{"formula": "Sb2SeS2", "sg": "Pnma", "xc": "PBE0", "remark": "doubtful: it includes the strain energy of another functional's geometry", "energy of mixing from Sb2Se3 and Sb2S3 in the Pnma structure [meV/atom]": 15.09}